Calculated properties

* hexagonal cobalt [P63/mmc], stretched along [0001] with all other stress components relaxed to a constant 2 GPa hydrostatic tension, stress and strain in excess of their hydrostatic values: PBEsol (remark: not checked against measurements; approximate; only a few wavevectors were tested) σ_true at first loss of stability (by phonon softening) 28.5 GPa, critical engineering tensile strain εc for the first lattice instability 10.1 %